Computed values

reaction Rh(MeCp)(chd)* → Rh(MeCp)* + chd* on Rh(111) precovered with 5.7 NH per nm², 1.57 nm² cell, chd: 1,3-cyclohexadiene
functional: harmonic transition-state theory on optB88-vdW//rev-vdW-DF2
remark: the same calculation in rev-vdW-DF2 missed its lab check on clean surfaces' barriers; DFT didn't follow the whole path; may be too fast, as any rise to the separated fragments isn't counted
log10 of the forward rate constant in s⁻¹ (200 °C): -0.7
log10 of the forward rate constant in s⁻¹ (300 °C): 1.8
log10 of the forward rate constant in s⁻¹ (400 °C): 3.5
log10 of the reaction probability per collision from the gas (300 °C, if the layer doesn't block it): -7.0

reaction iPr-amd* → CH3CH(CH3)NCCH3* + CH3CH(CH3)N* on Al/Cu-terminated θ-CuAl2(101), iPr-amd: N,N'-diisopropylacetamidinate
functional: harmonic transition-state theory on optB88-vdW//rev-vdW-DF2
remark: the same calculation in rev-vdW-DF2 missed its lab check on barriers
log10 of the forward rate constant in s⁻¹ (200 °C): 0.7
log10 of the forward rate constant in s⁻¹ (300 °C): 2.6
log10 of the forward rate constant in s⁻¹ (400 °C): 4.0
log10 of the backward rate constant in s⁻¹ (300 °C, per site at unit coverages): -2.4

the reaction HCOOH* → CHOH* + O* on Ir(111) precovered with 1.9 acac per nm², 1.61 nm² cell, acac: acetylacetonate
functional: harmonic transition-state theory on r2SCAN+rVV10//rev-vdW-DF2
remark: the same calculation in rev-vdW-DF2 missed its lab check on clean surfaces' barriers
log10 of the forward rate constant in s⁻¹ (200 °C): 1.5
log10 of the forward rate constant in s⁻¹ (300 °C): 3.2
log10 of the forward rate constant in s⁻¹ (400 °C): 4.5
log10 of the backward rate constant in s⁻¹ (300 °C, per site at unit coverages): 5.0

the reaction CH3OH* → CH3* + OH* on Ru(10-15) precovered with 8.9 O per nm², 1.35 nm² cell
functional: harmonic transition-state theory on optB88-vdW//rev-vdW-DF2
remark: the same calculation in rev-vdW-DF2 missed its lab check on clean surfaces' barriers; the search may have missed a lower arrangement of the layer
log10 of the forward rate constant in s⁻¹ (200 °C): -4.3
log10 of the forward rate constant in s⁻¹ (300 °C): -1.2
log10 of the forward rate constant in s⁻¹ (400 °C): 0.9
log10 of the reaction probability per collision from the gas (300 °C, if the layer doesn't block it): -8.3

the reaction Si3H8* + I* → SiH3SiH2SiH2* + HI* on Si-terminated HfSi(210) (axes b < c < a)
functional: harmonic transition-state theory on r2SCAN+rVV10//rev-vdW-DF2
remark: the same calculation in rev-vdW-DF2 missed its lab check on barriers; an adsorbate has partly split
log10 of the forward rate constant in s⁻¹ (200 °C, per site at unit coverages): 0.4
log10 of the forward rate constant in s⁻¹ (300 °C, per site at unit coverages): 2.6
log10 of the forward rate constant in s⁻¹ (400 °C, per site at unit coverages): 4.2
log10 of the backward rate constant in s⁻¹ (300 °C, per site at unit coverages): 12.1

reaction cyclo[CH(Si)CHCHCHCH]* → (Cp)* + Si* on Si-terminated Mo5Si3(110)
functional: harmonic transition-state theory on rev-vdW-DF2
remark: this method missed its lab check on barriers
log10 of the forward rate constant in s⁻¹ (200 °C): 4.0
log10 of the forward rate constant in s⁻¹ (300 °C): 5.6
log10 of the forward rate constant in s⁻¹ (400 °C): 6.8
log10 of the backward rate constant in s⁻¹ (300 °C, per site at unit coverages): 9.2

the reaction SiI3CH2CHCH2* → SiI2CH2CHCH2* + I* on Ni/Si-terminated NiSi(010) (axes b < a < c)
functional: harmonic transition-state theory on optB88-vdW//rev-vdW-DF2
remark: the same calculation in rev-vdW-DF2 missed its lab check on barriers
log10 of the forward rate constant in s⁻¹ (200 °C): 10.7
log10 of the forward rate constant in s⁻¹ (300 °C): 11.1
log10 of the forward rate constant in s⁻¹ (400 °C): 11.4
log10 of the backward rate constant in s⁻¹ (300 °C, per site at unit coverages): -2.8
log10 of the reaction probability per collision from the gas (300 °C): 0.0

dissociation of adsorbed CH$_{2}$NH$_{2}$ into CH$_{2}$NH* and H* on Al-terminated NiAl(100)
functional: harmonic transition-state theory on rev-vdW-DF2
remark: this method missed its lab check on barriers
log10 of the forward rate constant in s⁻¹ (200 °C): 5.4
log10 of the forward rate constant in s⁻¹ (300 °C): 6.7
log10 of the forward rate constant in s⁻¹ (400 °C): 7.7
log10 of the backward rate constant in s⁻¹ (300 °C, per site at unit coverages): 1.5

the reaction SiH2Cl2* → SiH2Cl* + Cl* on Si-terminated Mo3Si(110) precovered with 3.7 PF3 per nm², 1.35 nm² cell
functional: harmonic transition-state theory on optB88-vdW//rev-vdW-DF2
remark: the same calculation in rev-vdW-DF2 missed its lab check on clean surfaces' barriers; the layer rearranges into a higher form than its reference, and a lower one may exist; an adsorbed state may be short-lived
log10 of the forward rate constant in s⁻¹ (200 °C): 9.7
log10 of the forward rate constant in s⁻¹ (300 °C): 10.3
log10 of the forward rate constant in s⁻¹ (400 °C): 10.7

loss of one Cl atom from adsorbed MoCl$_{5}$ to the Mo(321) surface, leaving MoCl$_{4}$* and Cl*, at a hydrogen precoverage of 10.8 atoms per nm², supercell area of 1.11 nm²
functional: harmonic transition-state theory on RPBE//rev-vdW-DF2
remark: it may split as it lands; the saddle has no imaginary mode on a rigid slab; the layer rearranges into a higher form than its reference, and a lower one may exist; may be too fast, as any rise to the separated fragments isn't counted; further bonds break past the saddle
log10 of the forward rate constant in s⁻¹ (200 °C): 10.1
log10 of the forward rate constant in s⁻¹ (300 °C): 10.6
log10 of the forward rate constant in s⁻¹ (400 °C): 10.9

SiFI3* → SiFI2* + I* elementary reaction on Si-terminated ZrSi2 ((021) facet, axes c < a < b)
functional: harmonic transition-state theory on optB88-vdW//rev-vdW-DF2
remark: the same calculation in rev-vdW-DF2 missed its lab check on barriers; the saddle is mainly another motion than the bond's breaking
log10 of the forward rate constant in s⁻¹ (200 °C): 12.1
log10 of the forward rate constant in s⁻¹ (300 °C): 12.2
log10 of the forward rate constant in s⁻¹ (400 °C): 12.2
log10 of the backward rate constant in s⁻¹ (300 °C, per site at unit coverages): -1.9
log10 of the reaction probability per collision from the gas (300 °C): 0.0

reaction SiH$_{2}$Cl$_{2}$* → SiHCl$_{2}$* + H* on Si-terminated IrSi(011) (axes b < a < c) precovered with 8.9 Cl per nm², supercell area of 1.57 nm²
functional: harmonic transition-state theory on rev-vdW-DF2
remark: this method missed its lab check on clean surfaces' barriers
log10 of the forward rate constant in s⁻¹ (200 °C): 1.9
log10 of the forward rate constant in s⁻¹ (300 °C): 3.5
log10 of the forward rate constant in s⁻¹ (400 °C): 4.6
log10 of the reaction probability per collision from the gas (300 °C, if the layer doesn't block it): -10.0

the reaction SiH2Cl2* → SiH2Cl* + Cl* on Si-terminated TaSi2(10-12) precovered with 11.8 Si per nm², 1.53 nm² cell
functional: harmonic transition-state theory on RPBE//rev-vdW-DF2
remark: the reactant is unbound in this method, so this means little
log10 of the forward rate constant in s⁻¹ (200 °C): 3.3
log10 of the forward rate constant in s⁻¹ (300 °C): 4.8
log10 of the forward rate constant in s⁻¹ (400 °C): 5.9

SiCl$_{3}$CH$_{3}$(ads) → CH$_{3}$(ads) + SiCl$_{3}$(ads) on Co(0001)
functional: harmonic transition-state theory on r2SCAN+rVV10//rev-vdW-DF2
remark: the same calculation in rev-vdW-DF2 missed its lab check on barriers; the path may rise further; only an estimate, as no saddle converged; further bonds break past the saddle
log10 of the forward rate constant in s⁻¹ (200 °C): 1.3
log10 of the forward rate constant in s⁻¹ (300 °C): 3.0
log10 of the forward rate constant in s⁻¹ (400 °C): 4.2
log10 of the backward rate constant in s⁻¹ (300 °C, per site at unit coverages): -4.1
log10 of the reaction probability per collision from the gas (300 °C): -8.1

the reaction Si3H8* + F* → SiH3SiH2SiH2* + HF* on Si/Ti-terminated C54-TiSi2(131) (axes a < b < c)
functional: harmonic transition-state theory on RPBE//rev-vdW-DF2
remark: only an estimate, as no saddle converged; further bonds break past the saddle
log10 of the forward rate constant in s⁻¹ (200 °C, per site at unit coverages): -6.6
log10 of the forward rate constant in s⁻¹ (300 °C, per site at unit coverages): -3.0
log10 of the forward rate constant in s⁻¹ (400 °C, per site at unit coverages): -0.5

elementary step *SiH$_{3}$N(C(CH$_{3}$)(NCH(CH$_{3}$)$_{2}$))(CH(CH$_{3}$)$_{2}$) → *SiH$_{2}$N(C(CH$_{3}$)(NCH(CH$_{3}$)$_{2}$))(CH(CH$_{3}$)$_{2}$) + *H on the Co/Si termination of CoSi(100)
functional: harmonic transition-state theory on optB88-vdW//rev-vdW-DF2
remark: the same calculation in rev-vdW-DF2 missed its lab check on barriers; a lower, chelated state may have been missed; it probably has a faster way to split
log10 of the forward rate constant in s⁻¹ (200 °C): 8.6
log10 of the forward rate constant in s⁻¹ (300 °C): 9.5
log10 of the forward rate constant in s⁻¹ (400 °C): 10.1